Simulation summary

Cd3PbS4 (Cm) by N12 => mean electron mass 0.48 electron masses
InCd2NaS4 (I-42m) by MS1 => mean electron mass 0.22 electron masses